Simulation summary

When gaseous Mn(EtCp)2 is calculated with PBE0-D3(BJ) (remark: a ground state's spin is unsure), the energy of the sextet relative to the doublet is -19.6 kJ/mol.